When Sr<sub>2</sub>GeO<sub>2</sub>Te<sub>2</sub> (C2/m) is calculated with r2SCAN, the computed band gap is 0.87 eV.

We ran B3LYP on CaOF (C2/m) (+1.2% (001) biaxial strain) and found that its computed E<sub>g</sub>^dir is 6.555 eV.

We ran PBEsol on Zn<sub>2</sub>PtMn (I4/mmm) (under 3 GPa) and found that its C<sub>12</sub> is 118.7 GPa, its C<sub>13</sub> is 157.5 GPa, its C<sub>33</sub> is 188.1 GPa, its C<sub>44</sub> is 108.3 GPa, its largest local spin magnetic moment μ<sub>spin</sub> is 3.469 μB and its VRH Poisson's ratio is 0.331.

When F (I4/m) (at 2 GPa) is calculated with r2SCAN+D3(BJ), the computed band gap is 3.50 eV.

We ran rev-vdW-DF2+U on Au<sub>6</sub>GdSi<sub>2</sub> (P4/mmm) (remark: doubtful) and found that its D(E) averaged from about 0.2 eV below to about 0.2 eV above E<sub>F</sub> is 0.313 states/eV per atom.

When AlFe<sub>2</sub>Cr (P4/mmm) is calculated with r2SCAN, the lowest Γ-point phonon frequency excluding acoustic modes (imaginary reported as negative) is 225.3 cm-1.

We ran LDA on BiSb<sub>7</sub>O<sub>12</sub> (P1) (remark: doubtful: it includes the strain energy of another functional's geometry) and found that its formation enthalpy is -1.45 eV/atom.

When V<sub>3</sub>Mo<sub>5</sub> (Cmmm) (using the Mo<sub>5</sub>Cr<sub>3</sub> cell parameters) is calculated with PBEsol, the mean distance to the closest neighbouring atom is 2.606 Å and the average distance from the V site to its 8 nearest neighbors is 2.619 Å.

When Ti<sub>9</sub>O<sub>17</sub> (P-1) (-2% (010) biaxial strain) is calculated with WC, the D(E) averaged from about 0.4 eV below to about 0.4 eV above E<sub>F</sub> is 0.475 states/eV per atom.

We ran PBEsol on TiNa<sub>2</sub>N<sub>2</sub> (P-3m1) (using the Cu<sub>2</sub>TiN<sub>2</sub> cell parameters) (remark: doubtful: the result may have an error that comes from the set-up or the analysis) and found that its polycrystalline shear modulus in the Voigt-Reuss-Hill approximation is 56.53 GPa, its Young's modulus (Voigt–Reuss–Hill average) is 146.0 GPa, its C<sub>11</sub> is 393.7 GPa, its C<sub>12</sub> is 171.1 GPa, its C<sub>13</sub> is 118.9 GPa and its C<sub>33</sub> is 69.16 GPa.

We ran PET-OMat-S (machine-learned potential) on GaMo<sub>4</sub>C<sub>2</sub>P (P-6m2) (remark: without LO-TO splitting) and found that its ω<sub>max</sub>(Γ) is 575 cm-1.

We ran PBEsol+D3(BJ) on As (P4<sub>2</sub>/mnm) and found that its computed band gap is 0.00 eV. As measured, As (grey amorphous) has a band gap of 1.2 eV (300 K).

When ZnMg<sub>5</sub>Se<sub>3</sub>Te<sub>3</sub> (P3m1) (+0.75% (11-20) biaxial strain) is calculated with r2SCAN, the conduction-band effective mass is 0.20 mₑ.

When SnInTe (R-3m) is calculated with HSE06+D3(BJ) (remark: doubtful: it includes the strain energy of another functional's geometry), the formation enthalpy is -0.22 eV/atom.

When Ag<sub>2</sub>SrSeTe (P3m1) is calculated with PBEsol (remark: without LO-TO splitting), the ω<sub>max</sub>(Γ) is 151 cm-1.

When Sb2SO6 (Ccce) is calculated with Hartree-Fock, the median of the optical transition energies is 14.58 eV.

When AlBiSe (Pnma) is calculated with B3PW91 (remark: doubtful), the RI at 589 nm is 3.531 and the extinction coefficient κ (λ = 589 nm) is 0.081.

When SnPb<sub>3</sub>Te<sub>4</sub> (C2/m) (+1% (001) biaxial strain) is calculated with PBEsol, the mean atomic volume is 33.3 A^3/atom.

When SnIn<sub>2</sub>Ni<sub>4</sub>Ca (R-3m) is calculated with HSE06, the computed band gap is 0.00 eV.

We ran DD-r2SCANH on PbBi<sub>2</sub>SrO<sub>6</sub> (R3) (using the SrBi<sub>2</sub>TiO<sub>6</sub> cell parameters) and found that its computed band gap is 3.45 eV.

We ran LDA on HfLaSbO<sub>6</sub> (P312) and found that its mean atomic volume is 14.0 A^3/atom.

We ran PET-MAD-S 1.6 (machine-learned potential) on HfSc<sub>2</sub>Mg<sub>2</sub> (I4/mmm) and found that its lowest Γ-point phonon frequency excluding acoustic modes (imaginary reported as negative) is 93.84 cm-1.

When Al<sub>4</sub>Pd<sub>5</sub>Hf (P4/mmm) is calculated with PET-OMat-S (machine-learned potential), the lowest Γ-point phonon frequency excluding acoustic modes (imaginary reported as negative) is 54.21 cm-1.

When Zr6In2N (P4/mmm) (+0.5% uniaxial strain along [110]) is calculated with r2SCAN, the a-axis length is 4.501 Å, the unit cell dimension c is 8.969 Å, the ρ<sub>calc</sub> is 7.230 g/cm3, the mean distance to the closest neighbouring atom is 2.663 Å, the d<sub>min</sub>(Zr–first shell) is 2.250 Å and the distance from Zr to its farthest first-shell neighbor is 3.192 Å.

We ran r2SCAN on ordered NiS<sub>0.5</sub>Se<sub>0.5</sub> (I-4m2) and found that its ρ<sub>calc</sub> is 5.563 g/cm3, its mean distance to the closest neighbouring atom is 2.225 Å, its a-axis length is 6.775 Å and its unit cell dimension c is 11.88 Å.

We ran PBEsol on SnCd<sub>5</sub>S<sub>5</sub>Te (P3m1) and found that its formation enthalpy is -0.41 eV/atom.

When Al<sub>2</sub>NbMo<sub>3</sub>N<sub>2</sub> (P3m1) is calculated with LDA (remark: doubtful: it includes the strain energy of another functional's geometry), the formation enthalpy is -0.52 eV/atom.

When NpB<sub>12</sub> (Fm-3m) is calculated with PET-OMat-S (machine-learned potential), the mean atomic volume is 8.0 A^3/atom.

When CoKCs<sub>2</sub>F<sub>6</sub> (Fm-3m) is calculated with LDA (VWN), the magnetic moment per atom is 0.40 μB per atom.

When LaGeTeO<sub>6</sub> (P312) is calculated with r2SCAN (remark: doubtful: the average over energy may be far from the value at the Fermi level itself, and can even change the other way), the D(E) averaged from about 0.2 eV below to about 0.2 eV above E<sub>F</sub> is 0.492 states/eV per atom.

When ZnInGaSe3Te (P1) (P1 order with 50% unlike pairs) is calculated with PBEsol, the relative energy taking the P1 atomic ordering with 100% unlike-species pairs as zero is 10.65 meV atom⁻¹.

When InCs<sub>2</sub>I<sub>5</sub> (P4/mmm) is calculated with PBEsol, the conduction-band effective mass is 0.34 mₑ.